{"formula": "calcium lanthanum vanadium oxide (Ca4LaV3O13)", "sg": "P21/m", "xc": "r2SCAN+U", "density [g/cm³]": 3.76, "energy above competing phases [meV/atom]": -14}
{"formula": "CsTi6Ru8Os8Al8As2", "sg": "P4/mmm", "xc": "DFT-r2SCAN", "density [g/cm³]": 9.99, "energy above competing phases [meV/atom]": 46, "cohesive energy [eV/atom]": 6.06, "states at Fermi level [per eV per atom]": 0.62}
{"formula": "palladium zirconium nitride (Pd8Zr33N30)", "sg": "R32", "xc": "DFT-r2SCAN", "density [g/cm³]": 7.80, "energy above competing phases [meV/atom]": 75, "cohesive energy [eV/atom]": 6.83, "states at Fermi level [per eV per atom]": 0.32}
{"formula": "LaLu(BO3)2", "sg": "R-3", "xc": "DFT-r2SCAN", "density [g/cm³]": 5.71, "energy above competing phases [meV/atom]": 30, "cohesive energy [eV/atom]": 7.08}
{"formula": "CsPt3IrTe2S6", "sg": "P-3m1", "xc": "r2SCAN+rVV10", "density [g/cm³]": 6.28, "energy above competing phases [meV/atom]": 35, "cohesive energy [eV/atom]": 4.41}
{"formula": "silver bismuth oxide (Ag25Bi3O18)", "sg": "P-3", "xc": "DFT-r2SCAN", "density [g/cm³]": 8.21, "energy above competing phases [meV/atom]": -7, "cohesive energy [eV/atom]": 3.17}
{"formula": "Pd8As", "sg": "Cmmm", "xc": "DFT-r2SCAN", "density [g/cm³]": 11.06, "energy above competing phases [meV/atom]": 10, "cohesive energy [eV/atom]": 4.14, "states at Fermi level [per eV per atom]": 0.82}
{"formula": "zinc gallium oxide (Zn13Ga2O16)", "sg": "I4/mmm", "xc": "DFT-r2SCAN", "density [g/cm³]": 6.69, "energy above competing phases [meV/atom]": 111, "cohesive energy [eV/atom]": 3.85}
{"formula": "silica sodalite (SiO2)", "sg": "Im-3m", "xc": "DFT-r2SCAN", "density [g/cm³]": 1.68, "energy above competing phases [meV/atom]": 20, "cohesive energy [eV/atom]": 6.45, "experiment": "SiO2 (amorphous, fused quartz glass): density 2.2 g/cm³ (293 K); SiO2 (amorphous, silica glass): cohesive energy 6.42 eV per atom (mean atomisation enthalpy)"}
{"formula": "Ta-W-Ni compound Ta2W3Ni4", "sg": "I4mm", "xc": "DFT-r2SCAN", "density [g/cm³]": 15.21, "energy above competing phases [meV/atom]": 91, "cohesive energy [eV/atom]": 6.64, "states at Fermi level [per eV per atom]": 0.52}
{"formula": "Bi7Ta3O18", "sg": "P1", "xc": "DFT-r2SCAN", "density [g/cm³]": 9.28, "energy above competing phases [meV/atom]": 3, "cohesive energy [eV/atom]": 5.27, "experiment": "Bi7Ta3O18 (phase not stated): density 9.395 g/cm³ (from XRD lattice parameters)"}
{"formula": "calcium hafnium nitride (CaHfN2)", "sg": "R-3m", "xc": "DFT-r2SCAN", "density [g/cm³]": 7.88, "energy above competing phases [meV/atom]": -183, "cohesive energy [eV/atom]": 6.32}
{"formula": "Cs2La4Th2Ge5Se7", "sg": "P1", "xc": "DFT-PBEsol", "density [g/cm³]": 5.88, "energy above competing phases [meV/atom]": 135, "states at Fermi level [per eV per atom]": 0.10}
{"formula": "tungsten telluride (W2Te3)", "sg": "C2/m", "xc": "rev-vdW-DF2", "density [g/cm³]": 9.98, "energy above competing phases [meV/atom]": 92, "states at Fermi level [per eV per atom]": 0.31}
{"formula": "YOsIr", "sg": "Imma", "xc": "DFT-r2SCAN", "density [g/cm³]": 14.57, "energy above competing phases [meV/atom]": 22, "cohesive energy [eV/atom]": 7.04, "states at Fermi level [per eV per atom]": 0.85}
{"formula": "Lu4Sc2Hf4C8Bi", "sg": "P2/m", "xc": "DFT-r2SCAN", "density [g/cm³]": 9.79, "cohesive energy [eV/atom]": 6.78, "states at Fermi level [per eV per atom]": 0.18}
{"formula": "barium bismuth niobium oxide (Ba2BiNbO6)", "sg": "R-3", "xc": "DFT-r2SCAN", "density [g/cm³]": 7.08, "energy above competing phases [meV/atom]": 22, "cohesive energy [eV/atom]": 5.68}
{"formula": "Ba2ScTeO6", "sg": "Fm-3m", "xc": "DFT-r2SCAN", "density [g/cm³]": 6.25, "energy above competing phases [meV/atom]": 93, "cohesive energy [eV/atom]": 5.41, "states at Fermi level [per eV per atom]": 0.29}
{"formula": "hafnium tantalum carbide (HfTa2C3)", "sg": "Pmmn", "xc": "DFT-r2SCAN", "density [g/cm³]": 13.89, "energy above competing phases [meV/atom]": -2, "cohesive energy [eV/atom]": 8.37, "states at Fermi level [per eV per atom]": 0.11}
{"formula": "cesium yttrium oxide (CsY10O10)", "sg": "I4/mmm", "xc": "r2SCAN+rVV10", "density [g/cm³]": 3.95, "energy above competing phases [meV/atom]": 90, "cohesive energy [eV/atom]": 6.48, "states at Fermi level [per eV per atom]": 0.42}
{"formula": "silver thorium oxide (Ag3ThO4)", "sg": "Pm-3n", "xc": "DFT-r2SCAN", "density [g/cm³]": 9.02, "energy above competing phases [meV/atom]": 383, "cohesive energy [eV/atom]": 4.52, "states at Fermi level [per eV per atom]": 0.30}
{"formula": "rubidium calcium hafnium oxide (Rb2CaHfO4)", "sg": "Pbcm", "xc": "r2SCAN+rVV10", "density [g/cm³]": 5.98, "energy above competing phases [meV/atom]": -4, "cohesive energy [eV/atom]": 5.63}
{"formula": "Hf2AuC", "sg": "Pmmn", "xc": "DFT-r2SCAN", "density [g/cm³]": 14.37, "energy above competing phases [meV/atom]": 83, "cohesive energy [eV/atom]": 6.70, "states at Fermi level [per eV per atom]": 0.57}
{"formula": "potassium zinc telluride (K2Zn3Te4)", "sg": "Ibam", "xc": "r2SCAN+rVV10", "density [g/cm³]": 4.69, "cohesive energy [eV/atom]": 2.67}
{"formula": "magnesium vanadium boride (Mg2VB5)", "sg": "R-3m", "xc": "DFT-r2SCAN", "density [g/cm³]": 3.32, "energy above competing phases [meV/atom]": 25, "cohesive energy [eV/atom]": 5.25, "states at Fermi level [per eV per atom]": 0.19}
{"formula": "neodymium nickel boride (NdNiB)", "sg": "P4/nmm", "xc": "DFT-r2SCAN", "density [g/cm³]": 6.83, "energy above competing phases [meV/atom]": 49, "states at Fermi level [per eV per atom]": 0.87}
{"formula": "francium ruthenium phosphide (FrRu2P2)", "sg": "I4/mmm", "xc": "DFT-r2SCAN", "density [g/cm³]": 6.85, "energy above competing phases [meV/atom]": -85, "states at Fermi level [per eV per atom]": 0.45}
{"formula": "Hf7Pd35Te12", "sg": "Cmmm", "xc": "DFT-r2SCAN", "density [g/cm³]": 10.10, "energy above competing phases [meV/atom]": 5, "cohesive energy [eV/atom]": 4.64, "states at Fermi level [per eV per atom]": 0.36}
{"formula": "zinc iron oxide (Zn4Fe2O7)", "sg": "P2/m", "xc": "r2SCAN+U", "density [g/cm³]": 3.55, "energy above competing phases [meV/atom]": 136}
{"formula": "Li6CdGe3Te2Se4S4", "sg": "C2", "xc": "DFT-r2SCAN", "density [g/cm³]": 3.72, "energy above competing phases [meV/atom]": 14}
{"formula": "chromium hafnium oxide (Cr2HfO8)", "sg": "Cmcm", "xc": "r2SCAN+rVV10", "density [g/cm³]": 3.95, "energy above competing phases [meV/atom]": 140, "cohesive energy [eV/atom]": 5.51}
{"formula": "Cs3Sc8Hf4O8N8", "sg": "R-3m", "xc": "r2SCAN+rVV10", "density [g/cm³]": 6.59, "cohesive energy [eV/atom]": 6.67, "states at Fermi level [per eV per atom]": 0.12}